| Crystal | Symmetry | Theory | Absorption cross section per unit volume of a small sphere in water from 400 to 700 nm [μm²/μm³] | Absorption cross section per unit volume of a small sphere in water from 700 to 1350 nm [μm²/μm³] |
|---|---|---|---|---|
| YCu2In | P63/mmc | DFT-r2SCAN | 17 | 9.3 |
| orthorhombic Sc₆Pt₅Zn | #71 | DFT-r2SCAN | 30 | 5.5 |
| cubic RhCu₃ | #221 | DFT-r2SCAN | 17 | 4.3 |
| BaAu4In2Al | R-3m | DFT-r2SCAN | 13 | 3.5 |